Computed values

1. CH2CHCH2 adsorbate on IrSi(011) with Si termination, indexed with axes b < a < c: optB88-vdW//rev-vdW-DF2 (remark: the same calculation in rev-vdW-DF2 missed its lab check) formation energy (against CH4(g) and H2(g)) 1.93 eV
2. N_O defect in amorphous InGaZnO4 with a low mass density of 5.53 g cm⁻³, on O site, pre-defect bond distances 1.87 Å to Ga and 2.11/2.24/2.42 Å to In, EC − EF = 0, w.r.t. ½N2 and ½O2: DFT-HSE06 (remark: a learned potential made the glass; not checked against measurements, and a related check on crystals missed; a single hole may be bound too weakly; one site in one model) formation energy (charge 0) 4.89 eV
3. CH3CH2CH adsorbed on Si-terminated ZrSi2(021) (axes c < a < b): r2SCAN+rVV10//rev-vdW-DF2 (remark: the same calculation in rev-vdW-DF2 missed its lab check) formation energy (against CH4(g) and H2(g)) 1.91 eV
4. substitutional F at the O site in a-InGaZnO with In:Ga:Zn = 10:1:1, original O coordination: 1 Zn at 1.97 Å, 2 In at 2.13 and 2.21 Å, 1 Ga at 2.15 Å, electron chemical potential at the CBM, referred to half a molecule each of F2 and O2: HISS (remark: a learned potential made the glass; not checked against measurements; one site in one model) formation energy (charge +1) -1.36 eV